Crystal  Symmetry  System  Method  Remark  Result
Ca2Pt3InAl4  P-4m2  -  hybrid DFT (HSE06)  -  enthalpy of formation -0.90 eV per atom
MgIrZn2  I4/mmm, #139  -  DFT (PBEsol)  -  enthalpy of formation -0.28 eV per atom
nickel trialuminide  Pmmm, #47  -  LAK  -  mean density of states in a window of roughly ±0.4 eV centred on EF 0.361 states/eV per atom
LaRh2B2N (100) surface  I4/mmm, #139  d_slab = 3.9 Å  hybrid DFT (HSE06)  doubtful: this k-mesh is coarse for a metal  ionization potential (IP) 4.22 eV
Ti3Ta4SiC4  P3m1, #156  -  rev-vdW-DF2  -  mean density of states in a window of roughly ±0.4 eV centred on EF 0.490 states/eV per atom
NaSrVF6  P312, #149  neutral vanadium self-interstitial, 27-atom supercell  DFT (PBEsol)  -  total spin magnetic moment of the cell 11 Bohr magnetons; maximum local spin moment 2.373 Bohr magnetons
Sr2IrGe  R3m  -  DFT-LDA  doubtful: it includes the strain energy of another functional's geometry  enthalpy of formation -0.49 eV per atom
Ca2NbPt3Ge4  P-4m2, #115  neutral hydrogen in an interstitial position, pure-element reservoirs, 30-atom supercell  r²SCAN+SOC  doubtful: it includes the strain energy of another functional's geometry  defect formation energy 0.26 eV
Cs2AgAuCl6  I4/mmm, #139  selenium replacing chlorine (next to 1 Au), 1 out of 18  DFT (PBEsol)  -  total spin magnetic moment of the cell 1 Bohr magnetons; maximum local spin moment 0.464 Bohr magnetons
HfTaGe  P4/nmm, #129  -  optB86b-vdW  doubtful: it includes the strain energy of another functional's geometry  enthalpy of formation -0.57 eV per atom
ZrFe10Si2  C2/m  neutral Fe-on-Si antisite, 26-atom cell, from the pure elements  r²SCAN+rVV10  doubtful: it includes the strain energy of another functional's geometry  defect formation energy 1.48 eV
Zr3NbN4 (11-20) surface  R-3m, #166  d_slab = 4.8 Å  DFT (r2SCAN)  -  surface energy γ 2.76 J/m^2
Sr2Rh  -  (111) film, about 8 Å thick, with Ca for the outermost Sr  hybrid DFT (HSE06)  doubtful: this k-mesh is coarse for a metal  electron work function 2.73 eV
Mg2SeI2  -  chlorine replacing selenium in a sheet, 1 out of 9  hybrid DFT (HSE06)  doubtful  total spin magnetic moment of the cell 1 Bohr magnetons
Si3GeS4  C2  -  rev-vdW-DF2  -  calculated bandgap energy 0.26 eV
PtPdF5  C2/c  Ni substituting for Pt, 1 in 4  DFT (r2SCAN)  -  lattice parameter a 8.281 angstrom; b 11.10 angstrom; c 5.268 angstrom; average distance from the dopant site to its 4 nearest neighbors 1.949 angstrom; atomic volume change ΔΩ/Ω0 -3.122 %
CsAgF3  I4/mcm, #140  -  DFT-LDA  -  mean density of states in a window of roughly ±0.4 eV centred on EF 0.251 states/eV per atom
Ti4AuGaC2  P-6m2, #187  -  r²SCAN+SOC  doubtful: the average over energy may be far from the value at the Fermi level itself, and can even change the other way  mean density of states in a window of roughly ±0.4 eV centred on EF 0.535 states/eV per atom
Cu2Sn  P4/nmm, #129  cadmium replacing tin, 1 out of 8  DFT-LDA  -  mean density of states in a window of roughly ±0.4 eV centred on EF 0.324 states/eV per atom
SrMg2Rh2  P4/mbm, #127  neutral strontium-on-magnesium antisite defect, 30-atom supercell  rev-vdW-DF2  -  mean density of states in a window of roughly ±0.4 eV centred on EF 0.458 states/eV per atom
AuPb3  I-42m, #121  -  revTPSS  -  mean density of states in a window of roughly ±0.4 eV centred on EF 0.480 states/eV per atom
Ni3In2Se2  R-3m  N substituting for Se, 1 in 8  DFT (r2SCAN)  -  ΔE_sub 1.54 eV
barium tungstate  C2/c, #15  cobalt replacing tungsten, 1 out of 4  mBEEF  doubtful: it includes the strain energy of another functional's geometry  ΔE_sub 8.66 eV
CaMg3 (10-10) surface  P6_3/mmc, #194  d_slab = 11.7 Å  DFT-LDA  -  calculated bandgap energy 0.00 eV
FeRhNi2  P4/mmm  -  DFT (r2SCAN)  -  mean density of states in a window of roughly ±0.4 eV centred on EF 0.611 states/eV per atom; spin polarization near EF -31.66 %; maximum local spin moment 3.280 Bohr magnetons
L10 CoNi (110) surface  -  d_slab = 8.6 Å  SevenNet-l3i5 (machine-learned potential)  -  surface energy γ 2.60 J/m^2
Sr4Sb2N  -  thin (100)-oriented layer, thickness ≈ 10 Å, indices referred to the ordered cell, P substituted for the outermost Sb  DFT (r2SCAN)  -  mean density of states in a window of roughly ±0.2 eV centred on EF 1.015 states/eV per atom
Sr3Pd4Bi2Sb2  P-3m1, #164  tin replacing antimony, 16.7% Sn doping  r²SCAN+D3(BJ)-ATM  -  mean density of states in a window of roughly ±0.4 eV centred on EF 0.377 states/eV per atom
Ge6SSe4Te  P1, #1  neutral tellurium self-interstitial, 24-atom supercell  DFT (r2SCAN)  -  calculated energy gap between occupied and unoccupied states 0.000 eV
HfVSn2O8  Immm  -  hybrid DFT (HSE06)  -  net magnetic moment μ 0.08 μ_B/atom
Mn4AuSiC2  P-6m2, #187  neutral silicon-on-gold antisite defect, pure-element reservoirs, 32-atom supercell  DFT (r2SCAN)  -  defect formation energy 0.44 eV
HgAl2Po4  I-4, #82  bromine replacing polonium, 1 out of 20  PET-MAD-S 1.6 (machine-learned potential)  -  ΔE_sub -1.02 eV